Simulation summary

formula & symmetry & method & volume [Å³/atom] \\
\hline
rhombohedral ordered Sn$_{0.375}$Si$_{0.625}$ & #160 & r2SCAN meta-GGA & 25 \\